{"formula": "In5AlAs6", "sg": "P3m1", "case": "-2.25% uniaxial strain along [1-100], other dimensions held", "xc": "PET-MAD-S 1.6+D3(BJ) (machine-learned potential)", "remark": "without LO-TO splitting", "maximum zone-center phonon frequency (no LO-TO splitting) [cm⁻¹]": 375}
{"formula": "In₂GaSb₃", "sg": "I-4m2", "xc": "LDA", "remark": "without LO-TO splitting", "maximum zone-center phonon frequency (no LO-TO splitting) [cm⁻¹]": 207}